| Formula | Symmetry | System | Method | Remark | Result |
|---|---|---|---|---|---|
| clean Ru(0001) surface | - | Cl atom (in Cl3Mo; bonded to Mo, and to 2 Ru of the surface) of the adsorbed product of the step MoCl4* → MoCl3* + Cl* (earlier: MoCl5 dissociates at its bond to Cl), coverage 0.99 × 10¹⁴ cm⁻² | RPBE ΔSCF on r2SCAN+rVV10 geometries | its lab check passed, but had no case like this; the product may have lower forms | core-level Cl 2p3/2 binding energy (from the Fermi level, calibrated to one measured line) 198.75 eV |
| gaseous NiOI | - | name: iodooxonickel | ωB97X-D3(BJ) | - | zero-point energy 0.052 eV |
| clean Cu(111) surface | - | H2 adsorbed on a full inhibitor layer of pyrrole (bound by pyrrole → C4H4N* + ½ H2; 4.0 per nm²), 1.48 nm² supercell | RPBE//r2SCAN+rVV10 | r2SCAN+rVV10 missed its lab check on layers' densities and losses | molecular adsorption energy (negative if bound) 0.03 eV |
| beta-silicon nitride | P6<sub>3</sub>/m, #176 | point defect C<sub>i</sub>, spin magnetic moments of 1 and 0 μB in charge states -3 and -4, respectively, metastable in charge state -3 | r2SCAN + one-dimensional multiphonon theory with HSE06 coupling | one charge is never the lowest (negative U); the same atoms are lower as another defect; an unsure charge correction; from an extrapolated curve; other routes probably dominate; such values missed their lab check badly, and real capture can be far faster | direct multiphonon capture cross-section at 300 K (hole capture at charge -4) 1.2e-20 cm² |